Calculated properties

## amorphous mixed oxide of indium, gallium and zinc in the atomic proportions 3:1:1, In atom (with a share of the trapped electrons; neighbours O at 2.21, 2.23, 2.29 and 2.42 Å; nearest metal In at 3.22 Å; 1.77 Å from the defect) at an O vacancy (charge 0; the missing O was bonded to 4 In; nearest metals In at 1.8 Å, In at 2.1 Å, In at 2.4 Å, In at 2.6 Å and In at 3.8 Å)
DFT-r2SCAN results
remark: a learned potential made the glass
increase in s-electron count within the atomic sphere relative to the same atom without the defect: 0.13